We ran revPBE0 on tetragonal BaLaS<sub>2</sub>F (space group #129) and found that its lowest optical phonon at the zone centre (negative if imaginary) is 18.61 cm⁻¹. We ran MACE-MPA-0 (machine-learned potential) on tetragonal Co<sub>2</sub>HfGa (space group #123) (biaxially strained by +1.5% in the (001) plane) (remark: without LO-TO splitting) and found that its highest zone-center phonon frequency is 185 cm-1. We ran MACE-MPA-0 (machine-learned potential) on monoclinic PbPtO4 (space group P2/m) and found that its formation energy is -0.79 eV/atom. When Rb2PoBr6 (space group I4/m) is calculated with DFT-LDA (remark: without LO-TO splitting), the highest zone-center phonon frequency is 178 cm-1. We ran hybrid DFT (HSE06) on NiAg3 (space group Pmmm) and found that its calculated band gap is 0.00 eV. When triclinic HfSnPtSeS<sub>5</sub> (space group #1) is calculated with r²SCAN+rVV10 (remark: doubtful), the hole mass (harmonic mean over directions) is 1.163 m_e. When orthorhombic LaHfGe (space group #69) is calculated with DFT (r2SCAN), the lattice constant a is 6.067 Å, the lattice constant b is 6.064 Å, the lattice constant c is 16.43 Å, the density is 8.569 g/cm³, the mean distance to the nearest neighbour is 2.980 Å and the mean distance from Hf to its 8 nearest neighbours is 2.952 Å. When Hf4Al2CN (space group P-3m1) is calculated with hybrid DFT (HSE06), the calculated band gap is 0.00 eV. When Pt3Al (space group P-6m2) (on the lattice of Au3Al) is calculated with DFT (PBEsol), the resistivity times mean free path, ρλ (along c) is 16.39 10⁻¹⁶ Ω m². We ran OFR2 on cubic PdAu<sub>3</sub>N (space group #221) and found that its volume is 15.5 Å³/atom. When tetragonal Zr<sub>3</sub>Pd<sub>4</sub>Sb<sub>4</sub> (space group #121) is calculated with DFT (r2SCAN) (remark: doubtful), the hole mass (harmonic mean over directions) is 0.437 m_e. We ran r²SCAN+D3(BJ)-ATM on orthorhombic YMoO<sub>3</sub> (space group #62) (remark: not the ground state) and found that its largest spin moment on one atom is 1.898 μB. We ran DFT (PBEsol) on TiNb3Co4Ni2Al2 (space group Cm) and found that its volume is 12.9 Å³/atom. We ran DFT (r2SCAN) on orthorhombic HfSnO<sub>4</sub> (space group #65) (at 7.5 GPa) and found that its longest distance from O to its first shell of neighbours is 2.061 Å and its change in volume is -3.145 %. We ran hybrid DFT (HSE06) on orthorhombic GaAl<sub>3</sub>Sb<sub>3</sub>As (space group #25) and found that its calculated band gap is 1.20 eV. When cubic ordered AlSb<sub>0.75</sub>As<sub>0.25</sub> (space group #221) is calculated with hybrid DFT (HSE06), the bulk modulus is 73 GPa. When monoclinic CdZn<sub>2</sub>Se<sub>3</sub> (space group #9) is calculated with DFT (r2SCAN), the formation energy is -0.81 eV/atom. When orthorhombic VRu<sub>2</sub> (space group #71) (keeping the VNi<sub>2</sub> lattice) is calculated with hybrid DFT (HSE06), the density of states within about 0.2 eV of the Fermi level is 0.773 states/eV per atom and the mean Fermi velocity is 5.363 10⁵ m/s. We ran r²SCAN+rVV10 on orthorhombic MgNiCu (space group #74) and found that its volume is 13.3 Å³/atom. We ran rSCAN on BaRhAl6 (space group P4/mmm) and found that its density of states within about 0.2 eV of the Fermi level is 0.362 states/eV per atom. We ran DFT (PBEsol) on orthorhombic RbHg<sub>2</sub>InSe<sub>4</sub> (space group #23) and found that its lowest optical phonon at the zone centre (negative if imaginary) is 29.27 cm⁻¹, its mean electronic relative permittivity is 6.642 and its long-wavelength refractive index (mean over directions) is 2.577. When zinc-blende cupric oxide (under uniaxial strain of -1.2% in the [110] direction) is calculated with hybrid DFT (HSE06), the calculated band gap is 0.00 eV. When rhombohedral AuGaS<sub>2</sub> (space group #166) is calculated with mBJ, the calculated band gap is 1.81 eV. When orthorhombic AlB<sub>2</sub>PAs<sub>2</sub> (space group #44) is calculated with PET-MAD-S 1.6 (machine-learned potential), the shear modulus (Hill average) is 79.19 GPa, the Young's modulus (Hill average) is 189.3 GPa, the Poisson's ratio (Hill average) is 0.196, the Vickers hardness (empirical estimate) is 11.96 GPa, the longitudinal speed of sound in a polycrystal is 7.190 km/s and the transverse speed of sound in a polycrystal is 4.423 km/s.